According to r2SCAN+rVV10, perovskite CaTiO3 with 1 La for Ca and 1 Ga for Ti in 8 formula units (one quasi-random cell, stress-free, space group P1, pseudocubic axes a ≤ b ≤ c) (remark: this method missed its lab check; the cell is polar, so this may be a frozen ferroelectric's response) has a soft-mode frequency along a of 131 cm-1, a soft-mode frequency along b of 73 cm-1, a soft-mode frequency along c of 91 cm-1, a soft-mode share of the ionic permittivity along a of 0.50, a soft-mode share of the ionic permittivity along b of 0.65 and a soft-mode share of the ionic permittivity along c of 0.11. At the DFT (LDA) level, rocksalt MgO ((111) film at +1% biaxial strain, space group R-3m, pseudocubic axes a ≤ b ≤ c) (remark: the same calculation in r2SCAN+rVV10 missed its lab check; r2SCAN+rVV10 missed a lab check of how strain shifts anatase's soft mode) shows a soft-mode frequency along a of 397 cm-1, a soft-mode frequency along b of 397 cm-1, a soft-mode frequency along c of 397 cm-1, a soft-mode share of the ionic permittivity along a of 0.33, a soft-mode share of the ionic permittivity along b of 0.33 and a soft-mode share of the ionic permittivity along c of 0.33. According to DFT-PBEsol, the 12-formula-unit anatase TiO$_{2}$ cell containing 2 In_Ti and 1 oxygen vacancy (V_O) (lowest arrangement found, stress-free, space group P1, the ideal anatase cell's axes a ≤ b) (remark: the same calculation in r2SCAN+rVV10 missed its lab check) has a soft-mode frequency along a of 264 cm-1, a soft-mode frequency along b of 108 cm-1, a soft-mode frequency along c of 329 cm-1, a soft-mode share of the ionic permittivity along a of 0.11, a soft-mode share of the ionic permittivity along b of 0.15 and a soft-mode share of the ionic permittivity along c of 0.09. At the DFT-PBEsol level, perovskite CaTiO3 ((001) film clamped to the lattice of SrRuO3, space group Pmn21, pseudocubic axes a ≤ b) (remark: the same calculation in r2SCAN+rVV10 missed its lab check; the cell is polar, so this may be a frozen ferroelectric's response; r2SCAN+rVV10 missed a lab check of how strain shifts anatase's soft mode) shows a soft-mode frequency along a of 165 cm-1, a soft-mode frequency along b of 165 cm-1, a soft-mode frequency along c of 148 cm-1, a soft-mode share of the ionic permittivity along a of 0.12, a soft-mode share of the ionic permittivity along b of 0.12 and a soft-mode share of the ionic permittivity along c of 0.25. According to DFT-PBEsol, the 8-formula-unit anatase TiO$_{2}$ supercell with 1 Te substituted for Ti (stress-free, space group Cm, the ideal anatase cell's axes a ≤ b) (remark: the same calculation in r2SCAN+rVV10 missed its lab check; functionals disagree on whether it's polar; the cell is polar, so this may be a frozen ferroelectric's response) has a soft-mode frequency along a of 130 cm-1, a soft-mode frequency along b of 193 cm-1 and a soft-mode frequency along c of 82 cm-1. At the r2SCAN+rVV10 level, TiO$_{2}$:Mg (rutile, 1 Mg_Ti + 1 V_O in 16 f.u.) (lowest arrangement found, stress-free, space group Cm, the ideal rutile cell's axes a ≤ b) (remark: this method missed its lab check; the cell is polar, so this may be a frozen ferroelectric's response; undoped rutile TiO2 comes out much too soft) shows a soft-mode frequency along a of 58 cm-1, a soft-mode frequency along b of 58 cm-1, a soft-mode frequency along c of 52 cm-1, a soft-mode share of the ionic permittivity along a of 0.36, a soft-mode share of the ionic permittivity along b of 0.36 and a soft-mode share of the ionic permittivity along c of 0.48. At the DFT-PBEsol level, perovskite-type PrAlO$_{3}$ (stress-free, space group R-3c, pseudocubic axes a ≤ b ≤ c) (remark: the same calculation in r2SCAN+rVV10 missed its lab check) shows a soft-mode frequency along a of 153 cm-1, a soft-mode frequency along b of 153 cm-1, a soft-mode frequency along c of 153 cm-1, a soft-mode share of the ionic permittivity along a of 0.38, a soft-mode share of the ionic permittivity along b of 0.38 and a soft-mode share of the ionic permittivity along c of 0.38. According to DFT (LDA), rutile TiO2 with 2 Al for Ti and 1 O vacancy in 8 formula units (lowest arrangement found, (001) film at +2% biaxial strain, space group Cm, the ideal rutile cell's axes a ≤ b) (remark: the same calculation in r2SCAN+rVV10 missed its lab check; r2SCAN+rVV10 missed a lab check of how strain shifts anatase's soft mode; undoped rutile TiO2 comes out much too soft) has a soft-mode frequency along a of 265 cm-1, a soft-mode frequency along b of 265 cm-1, a soft-mode frequency along c of 134 cm-1, a soft-mode share of the ionic permittivity along a of 0.15, a soft-mode share of the ionic permittivity along b of 0.15 and a soft-mode share of the ionic permittivity along c of 0.35. According to DFT (LDA), the rutile phase of TiO$_{2}$ ((111) film strained 25% of the way to the lattice of WO2, space group C2/c, the ideal rutile cell's axes a ≤ b) (remark: the same calculation in r2SCAN+rVV10 missed its lab check; r2SCAN+rVV10 missed a lab check of how strain shifts anatase's soft mode; undoped rutile TiO2 comes out much too soft) has a soft-mode frequency along a of 101 cm-1, a soft-mode frequency along b of 101 cm-1, a soft-mode frequency along c of 86 cm-1, a soft-mode share of the ionic permittivity along a of 0.23, a soft-mode share of the ionic permittivity along b of 0.23 and a soft-mode share of the ionic permittivity along c of 0.44. At the DFT (LDA) level, Ga/W co-substituted rutile TiO$_{2}$ (2 Ga and 1 W per 8 f.u., each replacing one Ti) (lowest arrangement found, stress-free, space group C2/m, the ideal rutile cell's axes a ≤ b) (remark: the same calculation in r2SCAN+rVV10 missed its lab check; functionals disagree on whether it's polar; its symmetry isn't settled; undoped rutile TiO2 comes out much too soft) shows a soft-mode frequency along a of 8 cm-1, a soft-mode frequency along b of 8 cm-1, a soft-mode frequency along c of 129 cm-1, a soft-mode share of the ionic permittivity along a of 0.92, a soft-mode share of the ionic permittivity along b of 0.92 and a soft-mode share of the ionic permittivity along c of 0.29. At the r2SCAN+rVV10 level, La/F co-substituted rutile TiO$_{2}$ (2 Ti-site La and 2 O-site F per 8 f.u.) (lowest arrangement found, stress-free, space group P1, the ideal rutile cell's axes a ≤ b) (remark: this method missed its lab check; the rutile cell is partly reconstructed; undoped rutile TiO2 comes out much too soft) shows a soft-mode frequency along a of 161 cm-1, a soft-mode frequency along b of 161 cm-1, a soft-mode frequency along c of 97 cm-1, a soft-mode share of the ionic permittivity along a of 0.15, a soft-mode share of the ionic permittivity along b of 0.15 and a soft-mode share of the ionic permittivity along c of 0.22. According to r2SCAN+rVV10, a coherent rutile TiO$_{2}$/HfO$_{2}$ multilayer with periodic (001) stacking (5 and 1 cation planes in turn, stress-free, space group C2/m, the ideal rutile cell's axes a ≤ b) (remark: this method missed its lab check; the rutile cell can't hold a distortion that may lower it; undoped rutile TiO2 comes out much too soft) has a soft-mode frequency along a of 30 cm-1, a soft-mode frequency along b of 30 cm-1, a soft-mode frequency along c of 50 cm-1, a soft-mode share of the ionic permittivity along a of 0.70, a soft-mode share of the ionic permittivity along b of 0.70 and a soft-mode share of the ionic permittivity along c of 0.78. According to DFT (LDA), an anatase TiO$_{2}$ supercell of 16 formula units with 2 Al and 1 Mo substituting for Ti (lowest arrangement found, stress-free, space group P-4m2, the ideal anatase cell's axes a ≤ b) (remark: the same calculation in r2SCAN+rVV10 missed its lab check) has a soft-mode frequency along a of 210 cm-1, a soft-mode frequency along b of 210 cm-1, a soft-mode frequency along c of 259 cm-1, a soft-mode share of the ionic permittivity along a of 0.12, a soft-mode share of the ionic permittivity along b of 0.12 and a soft-mode share of the ionic permittivity along c of 0.10. According to DFT-PBEsol, Be-doped rock-salt MgO (4 Be replacing Mg in 16 formula units) (one quasi-random cell, (111) film clamped to the lattice of VN, space group P1, pseudocubic axes a ≤ b ≤ c) (remark: the same calculation in r2SCAN+rVV10 missed its lab check; for one orientation of the dopants; r2SCAN+rVV10 missed a lab check of how strain shifts anatase's soft mode) has a soft-mode frequency along a of 409 cm-1, a soft-mode frequency along b of 409 cm-1, a soft-mode frequency along c of 420 cm-1, a soft-mode share of the ionic permittivity along a of 0.07, a soft-mode share of the ionic permittivity along b of 0.13 and a soft-mode share of the ionic permittivity along c of 0.13. According to DFT-PBEsol, TiO$_{2}$:Al (rutile, 2 Al_Ti + 1 V_O in 8 f.u.) (lowest arrangement found, (110) film strained 50% of the way to the lattice of RuO2, space group Cm, the ideal rutile cell's axes a ≤ b) (remark: the same calculation in r2SCAN+rVV10 missed its lab check; the cell is polar, so this may be a frozen ferroelectric's response; r2SCAN+rVV10 missed a lab check of how strain shifts anatase's soft mode; undoped rutile TiO2 comes out much too soft) has a soft-mode frequency along a of 261 cm-1, a soft-mode frequency along b of 261 cm-1, a soft-mode frequency along c of 118 cm-1, a soft-mode share of the ionic permittivity along a of 0.21, a soft-mode share of the ionic permittivity along b of 0.21 and a soft-mode share of the ionic permittivity along c of 0.72. At the r2SCAN+rVV10 level, anatase-structured TiO$_{2}$ ((101) film at +2% biaxial strain, space group C2/m, the ideal anatase cell's axes) (remark: this method missed its lab check; r2SCAN+rVV10 missed a lab check of how strain shifts anatase's soft mode) shows a soft-mode frequency along a of 266 cm-1, a soft-mode frequency along b of 185 cm-1, a soft-mode frequency along c of 328 cm-1, a soft-mode share of the ionic permittivity along a of 0.78, a soft-mode share of the ionic permittivity along b of 0.93 and a soft-mode share of the ionic permittivity along c of 0.98. According to DFT (LDA), La/W co-substituted rutile TiO$_{2}$ (2 La and 1 W per 8 f.u., each replacing one Ti) (lowest arrangement found, stress-free, space group P1, the ideal rutile cell's axes a ≤ b) (remark: the same calculation in r2SCAN+rVV10 missed its lab check; the rutile cell is partly reconstructed; undoped rutile TiO2 comes out much too soft) has a soft-mode frequency along a of 161 cm-1, a soft-mode frequency along b of 161 cm-1, a soft-mode frequency along c of 400 cm-1, a soft-mode share of the ionic permittivity along a of 0.12, a soft-mode share of the ionic permittivity along b of 0.17 and a soft-mode share of the ionic permittivity along c of 0.09. According to DFT-PBEsol, Ruddlesden-Popper Sr3Ti2O7 with 1 K for Sr and 1 Ta for Ti in 2 formula units (lowest arrangement found, stress-free, space group Amm2, the ideal Ruddlesden-Popper cell's axes a ≤ b) (remark: the same calculation in r2SCAN+rVV10 missed its lab check; the cell is polar, so this may be a frozen ferroelectric's response; its symmetry isn't settled) has a soft-mode frequency along a of 47 cm-1, a soft-mode frequency along b of 47 cm-1, a soft-mode frequency along c of 138 cm-1, a soft-mode share of the ionic permittivity along a of 0.10, a soft-mode share of the ionic permittivity along b of 0.10 and a soft-mode share of the ionic permittivity along c of 0.10. At the DFT-PBEsol level, RP Ca$_{3}$Zr$_{2}$O$_{7}$ ((001) film at +2% biaxial strain, space group Cmc21, the ideal Ruddlesden-Popper cell's axes a ≤ b) (remark: the same calculation in r2SCAN+rVV10 missed its lab check; the cell is polar, so this may be a frozen ferroelectric's response; r2SCAN+rVV10 missed a lab check of how strain shifts anatase's soft mode) shows a soft-mode frequency along a of 119 cm-1, a soft-mode frequency along b of 119 cm-1, a soft-mode frequency along c of 85 cm-1, a soft-mode share of the ionic permittivity along a of 0.12, a soft-mode share of the ionic permittivity along b of 0.12 and a soft-mode share of the ionic permittivity along c of 0.19. According to DFT-PBEsol, perovskite CaTiO$_{3}$ with 7 Ti replaced by Hf in a supercell of 8 formula units (one quasi-random cell, stress-free, space group P-1, pseudocubic axes a ≤ b ≤ c) (remark: the same calculation in r2SCAN+rVV10 missed its lab check) has a soft-mode frequency along a of 80 cm-1, a soft-mode frequency along b of 235 cm-1, a soft-mode frequency along c of 235 cm-1, a soft-mode share of the ionic permittivity along a of 0.13, a soft-mode share of the ionic permittivity along b of 0.10 and a soft-mode share of the ionic permittivity along c of 0.13. According to DFT-PBEsol, a coherent rutile TiO$_{2}$/SiO$_{2}$ multilayer with periodic (101) stacking (2 and 2 cation planes in turn, stress-free, space group P21/c, the ideal rutile cell's axes) (remark: the same calculation in r2SCAN+rVV10 missed its lab check; undoped rutile TiO2 comes out much too soft) has a soft-mode frequency along a of 152 cm-1, a soft-mode frequency along b of 175 cm-1, a soft-mode frequency along c of 281 cm-1, a soft-mode share of the ionic permittivity along a of 0.14, a soft-mode share of the ionic permittivity along b of 0.14 and a soft-mode share of the ionic permittivity along c of 0.15. According to DFT-PBEsol, perovskite SrTiO$_{3}$ with 1 Ti replaced by Sc and 1 O by F in a supercell of 8 formula units (lowest arrangement found, stress-free, space group Cm, pseudocubic axes a ≤ b ≤ c) (remark: the same calculation in r2SCAN+rVV10 missed its lab check; the cell is polar, so this may be a frozen ferroelectric's response; omits the quantum motion that keeps real SrTiO3 non-polar) has a soft-mode frequency along a of 35 cm-1, a soft-mode frequency along b of 35 cm-1, a soft-mode frequency along c of 125 cm-1, a soft-mode share of the ionic permittivity along a of 0.40, a soft-mode share of the ionic permittivity along b of 0.40 and a soft-mode share of the ionic permittivity along c of 0.12. At the DFT-PBEsol level, perovskite-type LaAlO$_{3}$ (stress-free, space group Imma, pseudocubic axes a ≤ b ≤ c) (remark: the same calculation in r2SCAN+rVV10 missed its lab check) shows a soft-mode frequency along a of 175 cm-1, a soft-mode frequency along b of 166 cm-1, a soft-mode frequency along c of 166 cm-1, a soft-mode share of the ionic permittivity along a of 0.78, a soft-mode share of the ionic permittivity along b of 0.44 and a soft-mode share of the ionic permittivity along c of 0.44. According to r2SCAN+rVV10, an anatase TiO$_{2}$ supercell of 8 formula units with 1 Zn and 1 W substituting for Ti (lowest arrangement found, stress-free, space group P-42m, the ideal anatase cell's axes a ≤ b) (remark: this method missed its lab check) has a soft-mode frequency along a of 116 cm-1, a soft-mode frequency along b of 116 cm-1, a soft-mode frequency along c of 328 cm-1, a soft-mode share of the ionic permittivity along a of 0.11, a soft-mode share of the ionic permittivity along b of 0.11 and a soft-mode share of the ionic permittivity along c of 0.58. According to DFT-PBEsol, perovskite SrTiO3 ((110) film at +0.5% biaxial strain, space group Cc, pseudocubic axes a ≤ b) (remark: the same calculation in r2SCAN+rVV10 missed its lab check; functionals disagree on how polar it is; the cell is polar, so this may be a frozen ferroelectric's response; r2SCAN+rVV10 missed a lab check of how strain shifts anatase's soft mode; omits the quantum motion that keeps real SrTiO3 non-polar) has a soft-mode frequency along a of 42 cm-1, a soft-mode frequency along b of 42 cm-1, a soft-mode frequency along c of 31 cm-1, a soft-mode share of the ionic permittivity along a of 0.12, a soft-mode share of the ionic permittivity along b of 0.13 and a soft-mode share of the ionic permittivity along c of 0.30. According to r2SCAN+rVV10, perovskite SrTiO$_{3}$ with 4 Sr replaced by Ca in a supercell of 8 formula units (one quasi-random cell, (110) film at -2% biaxial strain, space group Pm, pseudocubic axes a ≤ b) (remark: this method missed its lab check; the perovskite cell's tilts and polarity may come from its cation order; for one orientation of the dopants; the cell is polar, so this may be a frozen ferroelectric's response; r2SCAN+rVV10 missed a lab check of how strain shifts anatase's soft mode; omits the quantum motion that keeps real SrTiO3 non-polar) has a soft-mode frequency along a of 78 cm-1, a soft-mode frequency along b of 54 cm-1, a soft-mode frequency along c of 122 cm-1, a soft-mode share of the ionic permittivity along a of 0.52, a soft-mode share of the ionic permittivity along b of 0.25 and a soft-mode share of the ionic permittivity along c of 0.12. According to DFT (LDA), perovskite SrTiO3 with 3 Hf for Ti in 8 formula units (one quasi-random cell, stress-free, space group P1, pseudocubic axes a ≤ b ≤ c) (remark: the same calculation in r2SCAN+rVV10 missed its lab check; the cell is polar, so this may be a frozen ferroelectric's response; omits the quantum motion that keeps real SrTiO3 non-polar) has a soft-mode frequency along a of 82 cm-1, a soft-mode frequency along b of 81 cm-1, a soft-mode frequency along c of 182 cm-1, a soft-mode share of the ionic permittivity along a of 0.20, a soft-mode share of the ionic permittivity along b of 0.15 and a soft-mode share of the ionic permittivity along c of 0.18. According to DFT-PBEsol, Ca-doped rock-salt MgO (2 Ca replacing Mg in 16 formula units) (one quasi-random cell, stress-free, space group Fmmm, pseudocubic axes a ≤ b ≤ c) (remark: the same calculation in r2SCAN+rVV10 missed its lab check) has a soft-mode frequency along a of 308 cm-1, a soft-mode frequency along b of 308 cm-1, a soft-mode frequency along c of 255 cm-1, a soft-mode share of the ionic permittivity along a of 0.13, a soft-mode share of the ionic permittivity along b of 0.13 and a soft-mode share of the ionic permittivity along c of 0.13. At the r2SCAN+rVV10 level, perovskite CaTiO$_{3}$ with 1 Ti replaced by Ge in a supercell of 8 formula units (stress-free, space group P-1, pseudocubic axes a ≤ b ≤ c) (remark: this method missed its lab check) shows a soft-mode frequency along a of 86 cm-1, a soft-mode frequency along b of 86 cm-1, a soft-mode frequency along c of 82 cm-1, a soft-mode share of the ionic permittivity along a of 0.13, a soft-mode share of the ionic permittivity along b of 0.41 and a soft-mode share of the ionic permittivity along c of 0.59. At the r2SCAN+rVV10 level, RP Ca$_{2}$TiO$_{4}$ ((001) film at +2% biaxial strain, space group P42/ncm, the ideal Ruddlesden-Popper cell's axes a ≤ b) (remark: this method missed its lab check; r2SCAN+rVV10 missed a lab check of how strain shifts anatase's soft mode) shows a soft-mode frequency along a of 89 cm-1, a soft-mode frequency along b of 89 cm-1, a soft-mode frequency along c of 187 cm-1, a soft-mode share of the ionic permittivity along a of 0.18, a soft-mode share of the ionic permittivity along b of 0.18 and a soft-mode share of the ionic permittivity along c of 0.15. According to DFT (LDA), RP Sr$_{3}$Ti$_{2}$O$_{7}$ ((001) film at +0.5% biaxial strain, space group I4/mmm, the ideal Ruddlesden-Popper cell's axes a ≤ b) (remark: the same calculation in r2SCAN+rVV10 missed its lab check; r2SCAN+rVV10 missed a lab check of how strain shifts anatase's soft mode) has a soft-mode frequency along a of 88 cm-1, a soft-mode frequency along b of 88 cm-1, a soft-mode frequency along c of 201 cm-1, a soft-mode share of the ionic permittivity along a of 0.31, a soft-mode share of the ionic permittivity along b of 0.31 and a soft-mode share of the ionic permittivity along c of 0.31. At the DFT (LDA) level, rock-salt MgO with 1 Be for Mg in 16 formula units ((001) film at 0% biaxial strain, space group R3m, pseudocubic axes a ≤ b) (remark: the same calculation in r2SCAN+rVV10 missed its lab check; r2SCAN+rVV10 missed a lab check of how strain shifts anatase's soft mode) shows a soft-mode frequency along a of 392 cm-1, a soft-mode frequency along b of 392 cm-1, a soft-mode frequency along c of 392 cm-1, a soft-mode share of the ionic permittivity along a of 0.13, a soft-mode share of the ionic permittivity along b of 0.13 and a soft-mode share of the ionic permittivity along c of 0.13.